{"compound": "Cd4S3Se", "space_group": "R3m", "system": "-1% biaxial strain in the (0001) plane", "method": "GGA-PBE", "cell volume per atom [Å3/atom]": 26.7}